Computed values

boron nitride (space group F-43m), boron antisite on the nitrogen site (BN), charge 0, spin 1, about Cs symmetry, nucleus: B with 3 N at 1.53 to 1.55 Å and 1 B at 1.73 Å, 1.73 Å from the atom with the most spin, mean of 2 alike by r2SCAN on HSE06 geometries (remark: the ground state is unsure) → CQ(¹¹B) 0.31 MHz, integrated spin magnetization in the atom's Voronoi volume 0.258 electrons